Computed values

Within rev-vdW-DF2, the Al(CH3)3* → Al(CH3)2* + CH3* step on a mixed Al/Co-terminated CoAl(110) slab carrying 3.3 co-adsorbed CH2CHCH2 per nm² (supercell area of 0.91 nm²) (remark: this method puts whole depositions too far uphill) is found to have a ΔE_rxn (species adsorbed separately) of -0.93 eV.
The reaction ZrBr3* + F* → Zr vacancy + ZrFBr3(g) at a top Zr atom (originally bonded to 6 F) on amorphous-state ZrF4 (1.39 nm² supercell) was studied in ωB97M-V//r2SCAN+rVV10 (remark: not checked against measurements; a state may be metastable; one site of one small amorphous model), where its etch product desorption energy equals 1.78 eV.
The reaction O-H* + AlCl3 → O-AlCl2* + HCl (first ligand exchange) on hydroxylated anatase TiO2(001) with 4.7×10¹⁴ cm⁻² terminal OH groups (1.28 nm² supercell) was studied in transition-state theory on HSE06-D3(BJ)//r2SCAN+rVV10 (remark: r2SCAN+rVV10 missed its lab check on barriers), where its log₁₀ of the first-order rate constant for reaction from the adsorbed state, in s⁻¹, at 100 °C equals 1.4, its log₁₀ of the first-order rate constant for reaction from the adsorbed state, in s⁻¹, at 200 °C equals 3.7, its log₁₀ of the first-order rate constant for reaction from the adsorbed state, in s⁻¹, at 300 °C equals 5.2 and its log₁₀ of the first-order rate constant for reaction from the adsorbed state, in s⁻¹, at 400 °C equals 6.3.
Within r2SCAN on PBEsol geometries, randomly placed Br atoms on Mo sites in Mo (space group Im-3m) (6.0 per 100 lattice sites) is found to have a DOS at EF of 0.60 states/(eV atom).